Simulation summary

zinc-blende GaBi in F-43m, (100) surface
functional: r2SCAN+D4
surface energy: 0.61 J/m²

Ti4ZnBi2 in I4/mcm
functional: r2SCAN+rVV10
ratio of the density of states at the Fermi level to its mean on the emptier side: 0.76
mean density of states on the emptier side: 0.83 per eV per atom